At the r²SCAN level, Ca2YMg5 (I4/mmm) shows a formation energy per atom of -0.06 eV atom⁻¹.

According to r²SCAN, ReAcK2N4 (I-4) has a formation energy per atom of -0.71 eV atom⁻¹.

At the r²SCAN level, MoInSbO6 (P4_2nm) shows a formation energy per atom of -1.79 eV atom⁻¹.

At the r2SCAN+U level, Yb-211 (CuYb2BaO5) shows a formation energy per atom of -2.84 eV atom⁻¹.

According to r2SCAN+rVV10, C5H5ClN2 (P2_1/c) has a formation energy per atom of -0.09 eV atom⁻¹.

At the r²SCAN level, CuRhLa2 (P2_1/m) shows a formation energy per atom of -0.49 eV atom⁻¹.

At the r²SCAN level, In2IrY8 (C2/m) shows a formation energy per atom of -0.43 eV atom⁻¹.

According to r²SCAN, Sn2Pd2La (I4/mmm) has a formation energy per atom of -0.82 eV atom⁻¹.

According to r²SCAN, GaIr4Ca2Si3 (P-4m2) has a formation energy per atom of -0.93 eV atom⁻¹.

According to r²SCAN, ordered Ni3Ga1.5Al0.5 (P2_1/m) has a formation energy per atom of -0.38 eV atom⁻¹.

At the r²SCAN level, Ba4In3 (R-3) shows a formation energy per atom of -0.45 eV atom⁻¹.

At the r²SCAN level, InRh3Mn2 (Cmmm) shows a formation energy per atom of -0.47 eV atom⁻¹.

According to r²SCAN, Sr8RhSi2O14 (C2) has a formation energy per atom of -2.95 eV atom⁻¹.

According to r²SCAN, La2CoNi3Sb4 (P-4m2) has a formation energy per atom of -0.70 eV atom⁻¹.

At the r2SCAN+U level, Sc4Mn3LaO12 (Im-3) shows a formation energy per atom of -3.19 eV atom⁻¹.

According to r2SCAN+rVV10, Bi2AgSr2 (C2/m) has a formation energy per atom of -0.77 eV atom⁻¹.

According to r2SCAN+rVV10, In2ZnLiBr5 (Cmc2_1) has a formation energy per atom of -1.03 eV atom⁻¹.

According to r²SCAN, PtPd2Ni (P4/mmm) has a formation energy per atom of -0.03 eV atom⁻¹.

According to r²SCAN, RuMg2La4Sr2O12 (I4/mmm) has a formation energy per atom of -3.06 eV atom⁻¹.

According to r2SCAN+rVV10, CuAg2KCl6 (P1) has a formation energy per atom of -0.99 eV atom⁻¹.

At the r²SCAN level, Tl3Pu2TiS6 (C2/m) shows a formation energy per atom of -1.40 eV atom⁻¹.

According to r2SCAN+U+rVV10, MoBrCl3 (P-1) has a formation energy per atom of -0.92 eV atom⁻¹.

According to r²SCAN, Ir2ScB2 (I4/mmm) has a formation energy per atom of -0.77 eV atom⁻¹.

According to r²SCAN, YbMnSb2 (P4/nmm) has a formation energy per atom of -0.70 eV atom⁻¹.